Calculated properties

r2SCAN run on MoS2, neutral Mo vacancy in a sheet, 36-atom cell finished: vertical distance between the top and bottom atoms = 3.149 Å, mean radial shift ⟨Δr⟩ of the defect's first neighbours (negative if inward) = 0.086 Å, largest displacement magnitude among host-lattice atoms = 0.098 Å
PBEsol run on Pb3SiC2, neutral silicon vacancy (V(Si)) in a sheet, 24-atom host supercell finished: vertical distance between the top and bottom atoms = 8.891 Å, mean radial shift ⟨Δr⟩ of the defect's first neighbours (negative if inward) = 0.115 Å, largest displacement magnitude among host-lattice atoms = 2.053 Å
r2SCAN run on BN, neutral nitrogen vacancy (V(N)) in a sheet, 32-atom host supercell finished: vertical distance between the top and bottom atoms = 0.000 Å, mean radial shift ⟨Δr⟩ of the defect's first neighbours (negative if inward) = -0.102 Å, largest displacement magnitude among host-lattice atoms = 0.102 Å
PBEsol run on InGaSe2, neutral Se vacancy (next to 3 Ga) in a sheet, under +2% of biaxial strain in its plane, 36-atom cell finished: vertical distance between the top and bottom atoms = 5.242 Å, mean radial shift ⟨Δr⟩ of the defect's first neighbours (negative if inward) = -0.201 Å, largest displacement magnitude among host-lattice atoms = 0.228 Å
r2SCAN run on ordered AlTe0.5Se0.125S0.375, neutral aluminum vacancy (V(Al)) (site 3 of 4) in a sheet, 32-atom host supercell finished: vertical distance between the top and bottom atoms = 5.584 Å, mean radial shift ⟨Δr⟩ of the defect's first neighbours (negative if inward) = -0.235 Å, largest displacement magnitude among host-lattice atoms = 1.613 Å
PBEsol run on GaS, neutral Ga-on-S antisite in a sheet, 36-atom cell finished: vertical distance between the top and bottom atoms = 4.872 Å, mean radial shift ⟨Δr⟩ of the defect's first neighbours (negative if inward) = 0.282 Å, largest displacement magnitude among host-lattice atoms = 0.743 Å
PBEsol run on SnO, antimony dopant on a tin site (Sb(Sn)) in a sheet, 25% Sb doping finished: vertical distance between the top and bottom atoms = 2.469 Å
PBEsol run on InTe, lead dopant on an indium site (Pb(In)) in a sheet, 12.5% Pb doping finished: vertical distance between the top and bottom atoms = 5.703 Å, mean distance between the dopant and its 4 nearest neighbours = 2.981 Å, per-atom area change ΔA/A0 = 1.377 %
r2SCAN run on Hf2ZrS4Te2, neutral tellurium-on-hafnium antisite defect (Te(Hf)) in a sheet, 36-atom host supercell finished: vertical distance between the top and bottom atoms = 3.763 Å, mean radial shift ⟨Δr⟩ of the defect's first neighbours (negative if inward) = 0.090 Å, largest displacement magnitude among host-lattice atoms = 0.106 Å
r2SCAN run on TaIrTe4, Nb substituting for Ta in a sheet, 16.7% Nb finished: vertical distance between the top and bottom atoms = 3.995 Å, mean distance between the dopant and its 8 nearest neighbours = 2.892 Å, per-atom area change ΔA/A0 = -0.031 %
PBEsol run on TaS2, neutral sulfur-on-tantalum antisite defect (S(Ta)) in a sheet, 36-atom host supercell finished: vertical distance between the top and bottom atoms = 3.362 Å, mean radial shift ⟨Δr⟩ of the defect's first neighbours (negative if inward) = 0.104 Å, largest displacement magnitude among host-lattice atoms = 0.239 Å
PBE run on SnBiSbTe4, neutral Sn-on-Bi antisite in a sheet, 28-atom cell finished: vertical distance between the top and bottom atoms = 11.19 Å, mean radial shift ⟨Δr⟩ of the defect's first neighbours (negative if inward) = -0.039 Å, largest displacement magnitude among host-lattice atoms = 0.090 Å
PBE run on BiSbSeTe2, neutral tellurium-on-selenium antisite defect (Te(Se)) in a sheet, 35-atom host supercell finished: vertical distance between the top and bottom atoms = 7.305 Å, mean radial shift ⟨Δr⟩ of the defect's first neighbours (negative if inward) = 0.094 Å, largest displacement magnitude among host-lattice atoms = 0.102 Å
PBEsol run on Hf2ZrSeS5, neutral selenium-on-sulfur antisite defect (Se(S)) (site 2 of 3) in a sheet, 36-atom host supercell finished: vertical distance between the top and bottom atoms = 3.078 Å, mean radial shift ⟨Δr⟩ of the defect's first neighbours (negative if inward) = 0.014 Å, largest displacement magnitude among host-lattice atoms = 0.024 Å
PBE+D3(BJ) run on brucite MgH2O2 (space group P-3m1), free-standing 2D crystal, number of layers: 3 finished: vertical distance between the top and bottom atoms = 13.23 Å, average interlayer spacing = 4.612 Å
PBE run on GeBi2Se2Te2, neutral Te vacancy (6-fold site) in a sheet, 28-atom cell finished: vertical distance between the top and bottom atoms = 10.93 Å, mean radial shift ⟨Δr⟩ of the defect's first neighbours (negative if inward) = -0.079 Å, largest displacement magnitude among host-lattice atoms = 0.326 Å
PBEsol run on Sb2Se3, neutral selenium-on-antimony antisite defect (Se(Sb)) in a sheet, 35-atom host supercell finished: vertical distance between the top and bottom atoms = 6.844 Å, mean radial shift ⟨Δr⟩ of the defect's first neighbours (negative if inward) = -0.139 Å, largest displacement magnitude among host-lattice atoms = 0.206 Å
LDA run on BiSb3Te6, neutral Te vacancy (site 6 of 6) in a sheet, 20-atom cell finished: vertical distance between the top and bottom atoms = 7.292 Å, mean radial shift ⟨Δr⟩ of the defect's first neighbours (negative if inward) = -0.062 Å, largest displacement magnitude among host-lattice atoms = 0.219 Å
PBEsol run on Sb2SeTe2, neutral Se vacancy in a sheet, 35-atom cell finished: vertical distance between the top and bottom atoms = 7.186 Å, mean radial shift ⟨Δr⟩ of the defect's first neighbours (negative if inward) = -0.060 Å, largest displacement magnitude among host-lattice atoms = 0.065 Å
PBE run on WS2, neutral W vacancy in a sheet, 36-atom cell finished: vertical distance between the top and bottom atoms = 3.156 Å, mean radial shift ⟨Δr⟩ of the defect's first neighbours (negative if inward) = 0.063 Å, largest displacement magnitude among host-lattice atoms = 0.078 Å
PBEsol run on NbWS4, P substituting for S (next to 1 Nb and 2 W) in a sheet, 4.17% P finished: vertical distance between the top and bottom atoms = 3.146 Å, mean distance between the dopant and its 3 nearest neighbours = 2.421 Å, per-atom area change ΔA/A0 = 0.104 %
LDA run on ZrS2, neutral zirconium vacancy (V(Zr)) in a sheet, 36-atom host supercell finished: vertical distance between the top and bottom atoms = 2.910 Å, mean radial shift ⟨Δr⟩ of the defect's first neighbours (negative if inward) = -0.061 Å, largest displacement magnitude among host-lattice atoms = 0.108 Å
LDA run on HfSSe, neutral hafnium vacancy (V(Hf)) in a sheet, 36-atom host supercell finished: vertical distance between the top and bottom atoms = 3.105 Å, mean radial shift ⟨Δr⟩ of the defect's first neighbours (negative if inward) = 0.102 Å, largest displacement magnitude among host-lattice atoms = 0.261 Å
PBE run on WMo2S2Se4, neutral molybdenum vacancy (V(Mo)) (next to 4 S and 2 Se) in a sheet, 27-atom host supercell finished: vertical distance between the top and bottom atoms = 3.390 Å, mean radial shift ⟨Δr⟩ of the defect's first neighbours (negative if inward) = 0.022 Å, largest displacement magnitude among host-lattice atoms = 0.105 Å
PBEsol run on Sn3SSe5, neutral tin vacancy (V(Sn)) (next to 6 Se) in a sheet, 27-atom host supercell finished: vertical distance between the top and bottom atoms = 3.588 Å, mean radial shift ⟨Δr⟩ of the defect's first neighbours (negative if inward) = 0.178 Å, largest displacement magnitude among host-lattice atoms = 1.115 Å
LDA run on Sb2Te3, Bi substituting for Te (6-fold site) in a sheet, under -0.5% of biaxial strain in its plane, 8.33% Bi finished: vertical distance between the top and bottom atoms = 7.383 Å, mean distance between the dopant and its 6 nearest neighbours = 3.097 Å, per-atom area change ΔA/A0 = 0.000 %
PBEsol run on Au, (111) film, about 12 Å thick (remark: doubtful) finished: vertical distance between the top and bottom atoms = 9.467 Å
PBEsol run on TiS2, aluminum dopant on a titanium site (Al(Ti)) in a sheet, 14.3% Al doping finished: vertical distance between the top and bottom atoms = 2.859 Å, mean distance between the dopant and its 6 nearest neighbours = 2.406 Å, per-atom area change ΔA/A0 = -0.318 %
PBE run on Sb2Se2Te, neutral selenium vacancy (V(Se)) (3-fold site) in a sheet, in-plane strain εxx = εyy = -1.5%, 35 atoms per cell finished: vertical distance between the top and bottom atoms = 7.080 Å, mean radial shift ⟨Δr⟩ of the defect's first neighbours (negative if inward) = -0.098 Å, largest displacement magnitude among host-lattice atoms = 0.129 Å
PBEsol run on MnBi2Te4, neutral Mn-on-Bi antisite in a sheet, 28-atom cell finished: vertical distance between the top and bottom atoms = 10.74 Å, mean radial shift ⟨Δr⟩ of the defect's first neighbours (negative if inward) = -0.257 Å, largest displacement magnitude among host-lattice atoms = 0.412 Å
PBE run on MoSTe, neutral tellurium vacancy (V(Te)) in a sheet, 36-atom host supercell finished: vertical distance between the top and bottom atoms = 3.552 Å, mean radial shift ⟨Δr⟩ of the defect's first neighbours (negative if inward) = -0.052 Å, largest displacement magnitude among host-lattice atoms = 0.149 Å
PBE run on ordered Zr0.5Ti0.5SeTe, iodine dopant on a selenium site (I(Se)) (next to 2 Ti and 1 Zr) in a sheet, 25% I doping finished: vertical distance between the top and bottom atoms = 3.682 Å, mean distance between the dopant and its 3 nearest neighbours = 2.943 Å, per-atom area change ΔA/A0 = 1.646 %